Simulation summary

Formula & Symmetry & Functional & Remark & Result \\
\hline
ordered SrHf₀.₅Zr₀.₂₅Ti₀.₂₅O₃ & P4/m & PBEsol+U & doubtful & m_h* (harmonic average over directions) 2.050 m₀ \\
Al₂B₄P₅N & C222 & RPBE & - & m_h* (harmonic average over directions) 0.419 m₀ \\
SnSiO4 & Pnc2 & r²SCAN & doubtful & m_h* (harmonic average over directions) 1.939 m₀ \\
ordered PbTe₀.₂₅S₀.₂₅Se₀.₅ & I4/mmm & GGA-PBE & doubtful: the gap is so narrow that the bands may be inverted & m_h* (harmonic average over directions) 0.116 m₀ \\
Ti2CO6 & C222 & r²SCAN & doubtful & m_h* (harmonic average over directions) 1.937 m₀ \\
ordered TiSn₀.₅Ge₀.₅O₄ & Immm & GGA-PBEsol & - & m_h* (harmonic average over directions) 1.627 m₀; G_VRH 104.5 GPa; polycrystalline Young's modulus (Hill) 269.5 GPa; maximum zone-centre vibrational frequency of the computational cell 784.5 cm⁻¹; Poisson's ratio (Voigt–Reuss–Hill average) 0.290; longitudinal sound speed in the polycrystalline material 8.074 km s⁻¹ \\
ordered PbHf₀.₅Ti₀.₅O₃ & I4/m & GGA-PBEsol & doubtful & m_h* (harmonic average over directions) 0.665 m₀ \\
Ge₂HfSiN₄O₂ & P1 & GGA-PBEsol & - & m_h* (harmonic average over directions) 3.609 m₀ \\
In2AlGaO6 & R3 & GGA-PBEsol & doubtful & m_h* (harmonic average over directions) 1.800 m₀ \\
PbCdHgZn₃Se₆ & Cm & rev-vdW-DF2 & doubtful & m_h* (harmonic average over directions) 1.186 m₀ \\
FeGa2F9 & P-3m1 & GGA-PBE & doubtful & m_h* (harmonic average over directions) 1.498 m₀ \\
ordered In₀.₅Ga₀.₅AlO₃ & Cm & GGA-PBEsol & - & m_h* (harmonic average over directions) 4.076 m₀; maximum zone-centre vibrational frequency of the computational cell 789.5 cm⁻¹; E_mix (ref. GaAlO₃ and InAlO₃, both Cm) 59.25 meV atom⁻¹ \\